DFT results

| compound | symmetry | system | functional | result |
|---|---|---|---|---|
| CoNi7 | I4/mmm | - | EAM (force field) | B_0 180 GPa |
| LaYO2Te | I4mm | -0.8% biaxial strain in the (001) plane | r2SCAN+rVV10 | orientationally averaged effective hole mass (harmonic average) 0.478 m0; E_strain 1.584 meV/atom; average in-plane stress (tensile positive) -1.563 GPa |
| Cd2 Hg2 Mg1 Se5 | I-4m2 | -0.8% equibiaxial strain in (001) | PET-OMAD-S (machine-learned potential) | V/N 28 Å³/atom |
| Zn3Hg3S5Se | P1 | - | PBEsol | calculated min. direct gap 0.504 eV |